Computed values

Crystal  Symmetry  Theory  Result
orthorhombic LaCoHf2N4  Cmcm  r2SCAN  bulk modulus B0 208 GPa
ZrTiCu2Ge4  P4mm  r2SCAN  absorptive part ε2 of the interband dielectric function averaged from 800 to 2500 nm 31
Y4SeS3  Pm-3m  r2SCAN  yttrium 4d occupation number per atom 2.2; selenium 4p occupation number per atom 4.5; centre of gravity of the occupied Se 4p states with respect to the Fermi energy -5.54 eV; sulfur 3p occupation number per atom 4.7; centre of gravity of the occupied S 3p states with respect to the Fermi energy -5.54 eV
rhombohedral Pu4ZrO10  R-3m  r2SCAN+U  net magnetization 0.00 μB per atom